Crystal, Space group, Case, Method, Remark, Result
pristine Co(0001), -, "N atom (in C2H6N; bonded to 2 C, and to 2 Co of the surface) of the adsorbed product of the step Ti(NMe2)4 → Ti(NMe2)3* + NMe2*, coverage 1.19 per nm²", RPBE ΔSCF on r2SCAN+rVV10 geometries, not checked against measurements; the product may have lower forms, N 1s binding energy shift with respect to N bound to 2 C and one Ti in gas-phase TDMAT (work function of the adsorbate-free surface added) 0.07 eV
dissociation of adsorbed CH3CH2I into adsorbed CH2CH2I and H on Ir(111) at an EtCp precoverage of 1.9 nm⁻², -, 1.61 nm² cell, RPBE//rev-vdW-DF2, not checked against measurements, reaction energy at infinite separation of the adsorbed species 0.07 eV
amorphous indium gallium zinc oxide with an atomic ratio of In:Ga:Zn = 2:1:2, -, "Zn atom (bonded to 5 O; 2.84 Å from the defect) at an O vacancy (charge 0; the missing O was bonded to 2 Ga and 1 Zn; nearest metals Ga at 1.3 Å, Zn at 1.9 Å, Ga at 2.7 Å, Zn at 2.8 Å and In at 3.4 Å)", DFT-r2SCAN, not checked against measurements; a learned potential made the glass; includes a lasting rearrangement of the glass; with the core hole its sign may differ, initial-state Zn 1s core-level binding energy shift relative to the Zn average in the defect-free film -0.53 eV; initial-state Zn 1s core-level binding energy shift relative to the same atom in the defect-free structure 0.00 eV
"an NbOI2-type monolayer of TaOClI (Cl above, I below)", -, relaxed from a polar start, DFT (LDA), not checked against measurements; it has no polar well, computed Eg 0.8 eV
wurtzite GaN with Cr on 8.33% of the cation sites, -, "stress-free, one quasi-random Ga44Cr4N48 cell", DFT-HSE06, the same calculation in r2SCAN+rVV10 missed its lab check, high-frequency relative permittivity ε∞ perpendicular to c 5.39; high-frequency dielectric constant parallel to the c axis 5.59
rocksalt-structured GaN with 25% of its cation sites taken by Zn and 8.33% by Mo, -, "stress-free, one quasi-random Ga32Zn12Mo4N48 cell", DFT-PBEsol, "the same calculation in r2SCAN+rVV10 missed its lab check; an electronic state is unsure; a structure has almost no gap, so the k-mesh may be too coarse", energy relative to the wurtzite-type (B4) structure 599.1 meV per formula unit
Ti(N(CH3)2)2Cl2 adsorbed on Al-terminated Al3Ti(110) precovered with 2.9 CH3CH(CH2)CH3 per nm², -, 1.4 nm² cell, rev-vdW-DF2, "the layer rearranges into a higher form than its reference, and a lower one may exist; the search may have missed a lower arrangement of the layer", ΔΦ (after minus before adsorption) -0.35 eV; upper end of the adsorbate's harmonic vibrational spectrum 3045 1/cm
"Ge(100)-(2×1), with one F on each dimer atom", -, "etch step (*Ge)2(*GeF)GeF + F2(g) → (*Ge)(*GeF)GeF2 + *GeF (F2 breaking the Ge-Ge back bond), 1.28 nm² cell", HSE06-D3(BJ)//r2SCAN+rVV10, "its k-points omit Γ, so the gap may be too wide", "computed gap between the highest occupied and lowest unoccupied levels of the thin slab before reaction, including surface states 1.75 eV; energy of the highest occupied state of the initial slab, referenced to vacuum -7.60 eV; slab conduction band minimum (CBM) including surface states, relative to vacuum, before reaction -5.85 eV; computed thin-slab band gap including surface states after the reaction step and removal of any gaseous product 1.79 eV; highest occupied energy level of the slab relative to vacuum after the reaction step and removal of any gaseous product -7.78 eV; E_LUMO − E_vac of the slab (after the step, any gaseous product desorbed) -5.99 eV"
wurtzite Al0.67Sc0.33N(0001) thin-film capacitor with its top and bottom Mo(110) electrodes shorted together, -, "8 cation planes thick, ordered alloy with zigzag chains of the rarer cation, bcc Mo strained to fit the film, abrupt single-domain model, with 1/3 H added for each outermost cation at its top interface, polarized toward the top interface", LDA on r2SCAN+rVV10 geometries, not checked against measurements, top-contact Schottky barrier for electrons minus that of the stoichiometric contact -0.02 eV
zincblende BAs, -, "F incorporated on the As sublattice (F_{As}), charge +1, 1 unpaired electron, F relaxed off the site", PBEsol (partly with r2SCAN force constants) + T-matrix, "not checked against measurements; leaves out scattering by the defect's spin or reorientation; from a small supercell, whose images affect the defect strongly", "minimum resonant phonon-scattering frequency, sharp or broad, from the phase shifts δ(ω) 3.2 THz"
Pt(111): C2H6* → 2 CH3*, -, -, harmonic transition-state theory on r2SCAN+rVV10//rev-vdW-DF2, the same calculation in rev-vdW-DF2 missed its lab check on barriers, "decadic logarithm of the forward rate coefficient in s⁻¹ at 200 °C -11.4; decadic logarithm of the forward rate coefficient in s⁻¹ at 300 °C -7.4; decadic logarithm of the forward rate coefficient in s⁻¹ at 400 °C -4.6; log10 of the site-normalized backward rate constant in s⁻¹ at unit coverages, 300 °C -9.6; log10 of the reactive uptake coefficient per gas-surface collision at T = 300 °C -18.2"
reactant-complex minimum on the gas-phase potential energy surface for the oxidative addition CoCl2 + SiH2Cl2 → Co(SiH2Cl)Cl3, -, quartet, PBE0-D3(BJ)//ωB97X-D3(BJ), not checked against measurements, relative enthalpy at 298 K (vs. separated reactants) -40.7 kJ/mol
TiN(111)/orthorhombic Hf0.5Zr0.5O2/TiN(111) stack with 5.6 additional O atoms per nm², -, "O atom (bonded to 1 Hf at 2.10 Å, 2 Zr at 2.10 to 2.19 Å and 1 Mg at 2.11 Å; bonded to the added Mg; 3.8 Å into the orthorhombic Hf0.5Zr0.5O2 from the electrode's outer plane that the polarization points towards) at Mg on Hf's site (3.0 Å into the orthorhombic Hf0.5Zr0.5O2 from the electrode's outer plane that the polarization points towards) in a stack", r2SCAN ΔSCF, atoms' shifts narrowly missed their lab check; one small model of the interface; the oxide has a head-to-head domain wall; the oxide's binding energies are probably too high, "O 1s BE (vs. EF, calibrated to one measured line) 531.64 eV"
bare a-InGaZnO4, -, "band of the umbrella of CH3 bonded to two Zn (mixed with the umbrella of CH3 bonded to Ga; one mode per cell) at the reacting site after the step AlMe2* → AlMe* + Me* (earlier: AlMe3 monomer dissociates at its bond to Me), 1.2 nm² cell", DFT-PBEsol, "not checked against measurements; one small patch, and a learned potential made the glass; the product may have lower forms; rough, from few k-points", per-cell infrared absorption intensity summed over x and y in the surface plane 1.9 km/mol
ZnO, -, "Cu–Al defect pair (Cu_{Zn}–Al_{Zn}), charge 0, C1 symmetry, atom: the defect's Al, with 4 O as neighbours", DFT-r2SCAN, the structure may be metastable in r2SCAN, "largest principal self-force constant with all other atoms frozen 28.7 eV/Å²; intermediate principal value of the onsite force-constant tensor Φii (all other atoms clamped) 24.0 eV/Å²; on-site IFC (softest axis, other atoms fixed) 22.9 eV/Å²"
an O vacancy near the interface of Hf0.5Zr0.5O2/SiO2 on Si(001), -, "1.0 Å into the amorphous SiO2 from interface 4, the lower (001) face of Si against SiO2, at a site bonded to 2 Si", TASK, one site in one model; not converged with the cell's size; the same calculation in HSE06 missed its lab check, U_eff = E(q+1) + E(q−1) − 2E(q) at q = +1 -2.07 eV
wurtzite GaN with Sr on 25% of the cation sites and Si on 25% of the cation sites, -, "stress-free, one quasi-random Ga24Sr12Si12N48 cell, single domain", DFT-r2SCAN, the same calculation in r2SCAN+rVV10 missed its lab check; functionals disagree widely, "d33 -1.8 pm/V; d33,f (clamped film, along c) -2.24 pm/V"
theta-Al2O3, -, "Al vacancy (V_{Al}), on the Al site with 4 O neighbours at a mean 1.77 Å, net spin 1 μB at charge -2 and 0 μB at charge -3", DD-r2SCAN, an unsure charge correction, mass-weighted displacement ΔQ between charge states -2 and -3 1.56 amu^½ Å; maximum ionic displacement between the -2 and -3 charge states 0.16 Å
regular Al-O bond in the near-interface region of Al2O3 on the As-terminated (001) surface of In0.5Ga0.5As, -, "1.0 Å into the amorphous Al2O3 from interface 1, the upper As-terminated (001) face of In0.5Ga0.5As against Al2O3, total charge 0, reaction: Al-O + HCl → Al-Cl + H-O", HISS, "one path at one site in one model; the bonds that change differ from those named; an end point may not be fully relaxed; more than one step, with one saddle converged; not checked against measurements", transition-state energy relative to the isolated neutral site and gas-phase HCl 2.32 eV
MgO, Fm-3m, "Ti on Mg's site next to interstitial H, charge -1, spin 1, about C3v symmetry, nucleus: Mg with 1 H at 1.79 Å and 6 O at 2.12 to 2.24 Å, 2.84 Å from the atom with the most spin, mean of 3 alike", DFT-HSE06, -, CQ(²⁵Mg) -5.74 MHz; EFG asymmetry (Vxx − Vyy)/Vzz 0.12; integrated spin magnetization in the atom's Voronoi volume 0.011 electrons; PAW-sphere p spin population of the atom 0.001 electrons; integrated d spin density inside the atomic PAW sphere 0.001 electrons
"clean GaAs(001)-c(4×4)β, strained by −3.0% in its plane", -, "neutral C atom on As's site, 1.20 nm² cell", RPBE//r2SCAN+rVV10, r2SCAN+rVV10 missed its lab check, segregation energy E(L1) − E(L8) 0.89 eV; segregation energy from the eighth atomic layer to the second atomic layer (a fourfold site next to two anions) (negative if favourable) 0.26 eV; segregation energy from the eighth atomic layer to the second atomic layer (a threefold site next to one anion) (negative if favourable) 0.58 eV; energy of segregation from the 8th to the 4th atomic layer (negative when favoured) -0.37 eV; ΔE_seg from layer 8 to layer 6 (negative values favour segregation) -0.01 eV
Ta2N, "P-31m, no. 162", "Br trapped at a vacancy of Ta, Br next to 7 Ta and 4 N", RPBE on rescaled r2SCAN geometries, "not checked against measurements; the lowest interstitial has a host atom off its site, which may take a high barrier to reach; in the undisturbed crystal it would dissolve less, bind to vacancies more strongly and perhaps move faster; the small cell strains the interstitial, raising its energy", "binding energy of interstitial bromine to the vacancy excluding ZPE (positive for attraction) 5.60 eV; trapping energy of interstitial bromine at the vacancy (positive if trapping is favourable, including r2SCAN zero-point energy) 5.61 eV"
amorphous Ta4N with one added La atom, -, "relaxed from the largest voids, mean over sites", DFT-r2SCAN, a learned potential made the glass, atoms-in-molecules (AIM) charge on La in its relaxed site 0.84 e; Bader volume of La at its equilibrium site 20.2 Å3; La magnetic moment at the energy minimum 0 μ_B; equilibrium distance between La and the closest atom 2.56 Å
the gas-phase protolysis MoH2(EtCp)2 + HCOOH → MoH(EtCp)2(HCOO) + H2, -, -, transition-state theory with Eckart tunneling on r2SCAN-D4//ωB97X-D3(BJ), the same calculation in ωB97M-V missed its lab check on rates, log10(k∞/cm³ molecule⁻¹ s⁻¹) at 100 °C -32.1; log10(k∞/cm³ molecule⁻¹ s⁻¹) at 200 °C -28.4; log10(k∞/cm³ molecule⁻¹ s⁻¹) at 300 °C -26.0; log10(k∞/cm³ molecule⁻¹ s⁻¹) at 400 °C -24.2
RhAl, Pm-3m, "In migration by the vacancy mechanism, on Rh's site, paired with a vacancy of Rh", DFT-r2SCAN, not checked against measurements; may not be converged with the cell's size, solute–vacancy binding energy (positive = attractive) 0.29 eV
"reconstructed hydroxylated tetragonal SrTiO3(001), SrO-terminated, with OH bridging two Sr and lattice OH, after replacing 1.7 OH per nm² by Br", -, 1.21 nm² cell, r2SCAN+rVV10, -, number of broken back bonds per cell 0
β-Si3N4(0001) with 6.0 NH2 and 6.0 NH per nm², -, "reaction N-H* + B2H6 → N-B2H5* + H2 (first ligand exchange), 1.50 nm² cell", r2SCAN+rVV10, this method missed its lab check on barriers; a higher saddle may lie on the way; other bonds change too; the saddle covers only a later part of the step; the saddle covers only part of the step, reverse activation energy from the adsorbed products 1.62 eV
Ga at the (10-12)[1-210] symmetric tilt grain boundary in hcp Ru, -, "substituting for Ru 2.9 Å from the boundary plane, one solute atom per 0.69 nm²", DFT-r2SCAN, this method missed its lab check, "solute segregation energy, referenced to a substitutional site in bulk Ru (negative values favour segregation) -0.25 eV"
amorphous In-Ga mixed oxide with a molar In-to-Ga ratio of 1:1, -, "In atom (bonded to 6 O; 2.66 Å from the defect) at interstitial H (charge +1; as a hydroxyl; nearest metals In at 2.5 Å, In at 2.6 Å, In at 2.7 Å, Ga at 2.8 Å and Ga at 2.8 Å)", DFT-r2SCAN, "not checked against measurements; a learned potential made the glass; includes a lasting rearrangement of the glass; without the cell's charged background, about 0.2 eV higher per unit of positive charge; with the core hole its sign may differ", initial-state In 1s core-level binding energy shift relative to the In average in the defect-free film 0.30 eV; initial-state In 1s core-level binding energy shift relative to the same atom in the defect-free structure 0.09 eV
wurtzite AlN, P63mc, "Li on Al's site next to Mg on Al's site, charge -1, spin 1, about Cs symmetry, nucleus: Al with 4 N at 1.85 to 1.91 Å, 1.85 Å from the atom with the most spin, mean of 2 alike", r2SCAN on HSE06 geometries, the isotropic part lacks core polarization, isotropic hyperfine parameter a for ²⁷Al -14.5 MHz; ²⁷Al anisotropic hyperfine constant b (A∥ = a + 2b) 0.46 MHz
Mo(110) with half a monolayer of O adsorbed at three-fold hollows in a (2×1) pattern, -, "O atom (in C12H10Co2O6; bonded to C, and to 2 Mo of the surface) of reacted dicobalt hexacarbonyl tert-butylacetylene (rearranged), coverage 0.55 per nm²", r2SCAN ΔSCF on r2SCAN+rVV10 geometries, "its lab check passed, but had no case like this; other products may be lower", "O 1s binding energy (referenced to the Fermi level, calibrated to one measured line) 531.51 eV"
MgF2(110), -, "reaction Mg(CF3COO)2* → Mg vacancy + Mg(CF3COO)2(g) at a top Mg atom (originally bonded to 5 F), 1.58 nm² cell", rev-vdW-DF2//r2SCAN+rVV10, not checked against measurements; a state may be metastable, etch product desorption energy 4.75 eV